P42/nmc tetragonal Hf₀.₅Zr₀.₅O₂, Gd on 12.5% of cation sites, compensating O vacancies on 3.12% of O sites, coherent with the (111) plane of the polar phase at 0% biaxial strain, in its own most stable orientation, one SQS supercell (Hf₁₄Zr₁₄Gd₄O₆₂); r2SCAN+rVV10 (remark: the tetragonal cell is distorted, and is tetragonal only on average; nearer to cubic than to tetragonal); density: 8.224 g/cm³; effective polar phonon frequency: 248 cm-1
ZrN in Fm3̄m, randomly distributed substitutional Al on Zr sites, c = 12.0/100 per lattice site, or 24% relative to Zr sites only; DFT-PBEsol; density: 6.70 g/cm³; volume change from the perfect crystal with as many sites (uncertain by 0.5 points or more): -5.8 %
solid Al2(NEt2)2(tBu)2H2, molecular crystal, P21/c symmetry, primitive-cell Z = 2, hypothetical structure with the Ga analogue as template; rev-vdW-DF2; density: 1.028 g/cm³; lattice constant along the unique axis: 11.424 Å
monoclinic Hf₀.₅Zr₀.₅O₂ (P21/c) alloyed with Ce at 12.5% of the metal sites, coherent with the (111) plane of the polar phase at +2% biaxial strain, in its own most stable orientation, one SQS supercell (Hf₁₄Zr₁₄Ce₄O₆₄); r2SCAN+rVV10; density: 8.048 g/cm³; effective polar phonon frequency: 320 cm-1
am-Nb₂O₅; r2SCAN+rVV10 (remark: a learned potential made the glass); density: 4.68 g/cm³
beryllium-doped wurtzite ZnO (25% of cation sites), (0001) film, biaxial strain ε = +1%, one quasi-random cation arrangement in a Zn₃₆Be₁₂O₄₈ cell; r2SCAN+rVV10; density: 5.379 g/cm³; effective polar phonon frequency (perpendicular to c): 444 cm-1; effective polar phonon frequency (along c): 413 cm-1
wurtzite GaN with Dy on 8.33% of the cation sites, stress-free, one quasi-random Ga44Dy4N48 cell; r2SCAN+rVV10; density: 6.444 g/cm³; effective polar phonon frequency (perpendicular to c): 536 cm-1; effective polar phonon frequency (along c): 498 cm-1
solid-state Ga(C₇H₁₃N)Cl₂H whose C₇H₁₃N unit is written C₁CN₂CCC₁CC₂ in SMILES, molecular crystal, space group Pbcm, 4 formula units per primitive cell; rev-vdW-DF2; density: 1.691 g/cm³; shortest lattice constant: 5.857 Å; middle lattice constant: 10.725 Å; longest lattice constant: 15.809 Å; lowest optical phonon wavenumber at Γ: 12 cm-1
gadolinium-doped wurtzite Al₀.₈₃Sc₀.₁₇N (16.7% of cation sites), zero external stress, random alloy modelled by one Al₃₂Sc₈Gd₈N₄₈ SQS; r2SCAN+rVV10; density: 4.498 g/cm³; effective polar phonon frequency (perpendicular to c): 562 cm-1; effective polar phonon frequency (along c): 476 cm-1
boron-doped wurtzite GaN (8.33% of cation sites), zero external stress, random alloy modelled by one Ga₄₄B₄N₄₈ SQS; r2SCAN+rVV10; density: 6.077 g/cm³; effective polar phonon frequency (perpendicular to c): 570 cm-1; effective polar phonon frequency (along c): 538 cm-1
boron-doped wurtzite AlN (16.7% of cation sites), (0001) film, biaxial strain ε = +1%, one quasi-random cation arrangement in an Al₄₀B₈N₄₈ cell; r2SCAN+rVV10; density: 3.283 g/cm³; effective polar phonon frequency (perpendicular to c): 625 cm-1; effective polar phonon frequency (along c): 612 cm-1
solid Ga2(C4H7O3)2(Me)4 (C4H7O3 has SMILES COC(=O)C(C)[O-]), 2 formula units per primitive cell of the P21/c molecular crystal; rev-vdW-DF2; density: 1.598 g/cm³; lattice constant along the unique axis: 8.171 Å; lowest optical phonon wavenumber at Γ: 25 cm-1